According to LAK on r2SCAN geometries, an O atom (bonded to 2 In and 1 Ga; 3.06 Å from the defect) at an O vacancy (charge 0; the missing O was bonded to 1 In and 2 Ga; nearest metals Ga at 1.6 Å, Ga at 1.8 Å, In at 2.3 Å, Zn at 2.9 Å and Zn at 3.0 Å) in amorphous form of InGaZnO4 (remark: such values missed their lab check; a learned potential made the glass) has a ¹⁷O quadrupole coupling constant (C_Q) of 3.99 MHz.